First-principles data

* Sc₂AlC MAX phase: r²SCAN+rVV10 DOS near E_F (about ±0.2 eV) 0.513 states/eV per atom
* rhombohedral La-Hf compound La₄Hf in R-3m, under 2 GPa pressure: BLYP DOS near E_F (about ±0.2 eV) 1.500 states/eV per atom
* rhombohedral Sr-Ni-Zn-Ga compound SrNiZnGa in R3m: revTPSS DOS near E_F (about ±0.2 eV) 0.558 states/eV per atom, ⟨v_F⟩ 4.466 10⁵ m/s
* tetragonal Sr-Cu-In compound SrCu₂In₂ in I4/mmm: PBEsol DOS near E_F (about ±0.2 eV) 0.498 states/eV per atom
* TaW2Mo in Immm, at 4 GPa: HISS DOS near E_F (about ±0.2 eV) 0.304 states/eV per atom, ⟨v_F⟩ 8.349 10⁵ m/s
* orthorhombic Ta-Pt compound TaPt₂ in Cmcm, shear strain of +1.5% between the [001] and [100] directions: r²SCAN+rVV10 DOS near E_F (about ±0.2 eV) 0.356 states/eV per atom
* tetragonal Sr-Ca-Ag compound Sr₂CaAg₃ in P4/mmm: HSE06 DOS near E_F (about ±0.2 eV) 0.676 states/eV per atom
* TaPd2 in I4/mmm: N12 DOS near E_F (about ±0.2 eV) 0.564 states/eV per atom, ⟨v_F⟩ 3.732 10⁵ m/s